Computed values

zinc-blende SiC (3C, F-43m) containing 7.6×10²⁰ Ti atoms/cm³ in place of 1.56% of the Si atoms (periodic array of neutral dopants, at the undoped r2SCAN lattice, no spin-orbit coupling) was studied in HSE06 on r²SCAN geometries (remark: not checked against measurements), where its ratio of free-carrier concentration in the host bands to dopant concentration equals 0.00, its calculated intrinsic band gap of the host material equals 2.223 eV and its calculated bandgap from the top of the filled bands to the bottom of the empty bands in the doped cell, on the sampled k-mesh equals 2.270 eV. cubic BN (F-43m) with Ge on 1.56% of the N sites (1.3×10²¹ cm⁻³) (periodic array of neutral dopants, at the undoped r2SCAN lattice, site symmetry 3m, no spin-orbit coupling) was studied in TASK on r²SCAN geometries (remark: not checked against measurements; another form is close in energy, and other methods may prefer it; one dopant per cell can't show mixed charge states), where its ratio of free-carrier concentration in the host bands to dopant concentration equals 0.00. Within TASK on r²SCAN geometries, ZnTe (F-43m) at 6.25% Ga occupancy of the Zn site (1.1×10²¹ Ga atoms per cm³) (periodic array of neutral dopants, at the undoped r2SCAN+rVV10 lattice, no spin-orbit coupling) (remark: not checked against measurements; one dopant per cell can't show mixed charge states) is found to have a ratio of free-carrier concentration in the host bands to dopant concentration of 0.00. Within LAK on r²SCAN geometries, GaP (F-43m) with Al replacing 3.12% of the Ga atoms (7.7×10²⁰ cm⁻³) (periodic array of neutral dopants, at the undoped r2SCAN lattice, no spin-orbit coupling) (remark: not checked against measurements) is found to have a ratio of free-carrier concentration in the host bands to dopant concentration of 0.00. AlN (space group P63mc) doped with 1.3×10²¹ cm⁻³ Ga (2.78% of the Al sublattice) (periodic array of neutral dopants, at the undoped r2SCAN lattice, no spin-orbit coupling) was studied in DFT (r2SCAN) (remark: not checked against measurements), where its ratio of free-carrier concentration in the host bands to dopant concentration equals 0.00. 4H-SiC (P63mc) doped with 3.8×10²⁰ cm⁻³ N (0.781% of the Si sublattice) (periodic array of neutral dopants, site beside 4 C (quasi-cubic), at the undoped r2SCAN lattice, site symmetry m, no spin-orbit coupling) was studied in DFT (r2SCAN) (remark: not checked against measurements; another form is close in energy, and other methods may prefer it; one dopant per cell can't show mixed charge states), where its ratio of free-carrier concentration in the host bands to dopant concentration equals 0.00. Within TASK on r²SCAN geometries, 3C-SiC (F-43m) with Zn on 1.56% of the C sites (7.6×10²⁰ cm⁻³) (periodic array of neutral dopants, at the undoped r2SCAN lattice, no spin-orbit coupling) (remark: not checked against measurements; one dopant per cell can't show mixed charge states) is found to have a ratio of free-carrier concentration in the host bands to dopant concentration of 0.00. Within LAK on r²SCAN geometries, Zn2SnO4 (P4122) with Hf on 25% of the Sn sites (3.1×10²¹ cm⁻³) (periodic array of neutral dopants, at the undoped r2SCAN lattice, no spin-orbit coupling) (remark: not checked against measurements) is found to have a ratio of free-carrier concentration in the host bands to dopant concentration of 0.00. 1.3×10²¹ cm⁻³ Be-doped SiC (polytype 4H, P63mc, C-site dopant fraction 2.78%) (periodic array of neutral dopants, site beside 4 Si (quasi-cubic), at the undoped r2SCAN lattice, site symmetry 3m, no spin-orbit coupling) was studied in LAK on r²SCAN geometries (remark: not checked against measurements; another form is close in energy, and other methods may prefer it; one dopant per cell can't show mixed charge states), where its ratio of free-carrier concentration in the host bands to dopant concentration equals 0.00. Within TASK on r²SCAN geometries, 1.3×10²¹ cm⁻³ Zn-doped SiC (polytype 4H, P63mc, C-site dopant fraction 2.78%) (periodic array of neutral dopants, site beside 4 Si (hexagonal), at the undoped r2SCAN lattice, site symmetry 3m, no spin-orbit coupling) (remark: not checked against measurements; another form is close in energy, and other methods may prefer it; one dopant per cell can't show mixed charge states) is found to have a ratio of free-carrier concentration in the host bands to dopant concentration of 0.00. Within DFT (r2SCAN), Hf-substituted rutile GeO2 (P42/mnm) ([Hf] = 2.2×10²¹ cm⁻³, 6.25% of Ge sites) (periodic array of neutral dopants, at the undoped r2SCAN lattice, no spin-orbit coupling) (remark: not checked against measurements) is found to have a ratio of free-carrier concentration in the host bands to dopant concentration of 0.00. Within r²SCAN on r²SCAN+rVV10 geometries, 2H-WS2 (P63/mmc) with a substitutional F_S density of 7.7×10²⁰ cm⁻³ (2.08% of the S sublattice) (bulk layered crystal, periodic array of neutral dopants, at the undoped r2SCAN+rVV10 lattice, site symmetry m, no spin-orbit coupling) (remark: not checked against measurements; another form is close in energy, and other methods may prefer it; one dopant per cell can't show mixed charge states) is found to have a ratio of free-carrier concentration in the host bands to dopant concentration of 0.00. Within LAK on r²SCAN geometries, Ge-doped AlN (P63mc, 1.39% of Al sites substituted, 6.7×10²⁰ cm⁻³) (periodic array of neutral dopants, at the undoped r2SCAN lattice, no spin-orbit coupling) (remark: not checked against measurements; one dopant per cell can't show mixed charge states) is found to have a ratio of free-carrier concentration in the host bands to dopant concentration of 0.00. Within LAK on r²SCAN geometries, 4H-SiC (P63mc) doped with 7.6×10²⁰ cm⁻³ Zn (1.56% of the Si sublattice) (periodic array of neutral dopants, site beside 4 C (hexagonal), at the undoped r2SCAN lattice, site symmetry 3m, no spin-orbit coupling) (remark: not checked against measurements; another form is close in energy, and other methods may prefer it; one dopant per cell can't show mixed charge states) is found to have a ratio of free-carrier concentration in the host bands to dopant concentration of 0.00. Within HSE06 on r²SCAN geometries, GaAs (F-43m) with Sb on 3.12% of the As sites (6.9×10²⁰ cm⁻³) (periodic array of neutral dopants, at the undoped r2SCAN lattice, no spin-orbit coupling) (remark: not checked against measurements) is found to have a ratio of free-carrier concentration in the host bands to dopant concentration of 0.00, a calculated intrinsic band gap of the host material of 1.304 eV and a calculated bandgap from the top of the filled bands to the bottom of the empty bands in the doped cell, on the sampled k-mesh of 1.293 eV. 2H-MoSe2 (P63/mmc) with a substitutional Tc_Mo density of 6.7×10²⁰ cm⁻³ (4.17% of the Mo sublattice) (bulk layered crystal, periodic array of neutral dopants, at the undoped r2SCAN+rVV10 lattice, site symmetry mm2, no spin-orbit coupling) was studied in LAK on r²SCAN+rVV10 geometries (remark: not checked against measurements; another form is close in energy, and other methods may prefer it; one dopant per cell can't show mixed charge states), where its ratio of free-carrier concentration in the host bands to dopant concentration equals 0.00. β-Ga2O3 (C2/m) with Bi on 1.67% of the Ga sites (6.3×10²⁰ cm⁻³) (periodic array of neutral dopants, site beside 6 O, at the undoped r2SCAN lattice, no spin-orbit coupling) was studied in TASK on r²SCAN geometries (remark: not checked against measurements; one dopant per cell can't show mixed charge states), where its ratio of free-carrier concentration in the host bands to dopant concentration equals 0.00. Within LAK on r²SCAN+rVV10 geometries, substitutionally doped 2H-MoSe2 (P63/mmc, Te on Se, site fraction 6.25%, N_Te = 2.0×10²¹ cm⁻³) (bulk layered crystal, periodic array of neutral dopants, at the undoped r2SCAN+rVV10 lattice, no spin-orbit coupling) (remark: not checked against measurements) is found to have a ratio of free-carrier concentration in the host bands to dopant concentration of 0.00. Within TASK on r²SCAN+rVV10 geometries, 2H-WS2 (P63/mmc) with a substitutional Si_S density of 7.7×10²⁰ cm⁻³ (2.08% of the S sublattice) (bulk layered crystal, periodic array of neutral dopants, at the undoped r2SCAN+rVV10 lattice, no spin-orbit coupling) (remark: not checked against measurements; one dopant per cell can't show mixed charge states) is found to have a ratio of free-carrier concentration in the host bands to dopant concentration of 0.00.